DFT results

Cr2Al (space group I4/mmm, No. 139); DFT-r2SCAN; density ρ 5.43 g cm⁻³; ΔE vs. competing phases 15 meV per atom; cohesive energy Ec 3.66 eV atom⁻¹; DOS(EF) 0.10 per eV per atom [experiment: density 5.633 g/cm³ (X-ray)]
MnRu3Ga4 (space group Im-3m, No. 229); DFT-r2SCAN; density ρ 9.70 g cm⁻³; ΔE vs. competing phases 51 meV per atom; DOS(EF) 0.30 per eV per atom
B7C2N7 (space group Cm, No. 8); DFT-r2SCAN; density ρ 2.20 g cm⁻³; ΔE vs. competing phases 44 meV per atom; cohesive energy Ec 6.92 eV atom⁻¹
Ga4Ti7O16 (space group R-3m); DFT-r2SCAN; density ρ 4.28 g cm⁻³; cohesive energy Ec 6.06 eV atom⁻¹; DOS(EF) 0.153 per eV per atom
CsIr4Al3Ge (space group P4/nmm, No. 129); r²SCAN+rVV10; density ρ 10.95 g cm⁻³; DOS(EF) 0.209 per eV per atom
Ni2PtCuSi4 (space group Pm, No. 6), spin polarization neglected; DFT-r2SCAN; density ρ 7.73 g cm⁻³; cohesive energy Ec 5.05 eV atom⁻¹; DOS(EF) 0.315 per eV per atom
BaLaMgWO5N (space group P1, No. 1); DFT-r2SCAN; density ρ 7.32 g cm⁻³; ΔE vs. competing phases 33 meV per atom; cohesive energy Ec 6.23 eV atom⁻¹
Cs2CuTaSe4 (space group P2/c, No. 13); r²SCAN+rVV10; density ρ 5.34 g cm⁻³; ΔE vs. competing phases -12 meV per atom; cohesive energy Ec 4.26 eV atom⁻¹
SrAg2O2 (space group I41/amd); DFT-r2SCAN; density ρ 6.68 g cm⁻³; ΔE vs. competing phases 49 meV per atom; cohesive energy Ec 3.92 eV atom⁻¹
ThMnB2 (space group Pnma, No. 62); DFT-r2SCAN; density ρ 9.58 g cm⁻³; ΔE vs. competing phases 119 meV per atom; cohesive energy Ec 5.71 eV atom⁻¹; DOS(EF) 0.30 per eV per atom
AcNiGe (space group P4/nmm, No. 129); DFT-PBEsol; density ρ 9.11 g cm⁻³; DOS(EF) 0.74 per eV per atom
NaSr2Ir6Be2B4 (space group Fddd, No. 70); DFT-r2SCAN; density ρ 10.06 g cm⁻³; ΔE vs. competing phases 114 meV per atom; cohesive energy Ec 5.84 eV atom⁻¹; DOS(EF) 0.24 per eV per atom